DFT results

reaction Ru(acac)2(CO)2(g) + 5 O2(g) → Ru(s) + 4 CO2(g) + 8 CO(g) + 7 H2(g), acac: acetylacetonate by optB88-vdW//rev-vdW-DF2 (remark: this method missed its lab check, putting depositions too far uphill) -> electronic energy of reaction -9.09 eV, Δ_rG at 200 °C, p_i = 1 bar for every gas -19.42 eV, Δ_rG at 300 °C, p_i = 1 bar for every gas -21.20 eV, Δ_rG at 400 °C, p_i = 1 bar for every gas -22.99 eV
the reaction Zn(C2H5)2(g) + 1/3 [CuI]3(g) → Cu(s) + Zn(C2H5)I(g) + 1/2 C2H4(g) + 1/2 C2H6(g) by RPBE//rev-vdW-DF2 (remark: this method missed its lab check, putting depositions too far uphill) -> electronic energy of reaction -0.83 eV, Δ_rG at 200 °C, p_i = 1 bar for every gas -1.23 eV, Δ_rG at 300 °C, p_i = 1 bar for every gas -1.30 eV, Δ_rG at 400 °C, p_i = 1 bar for every gas -1.38 eV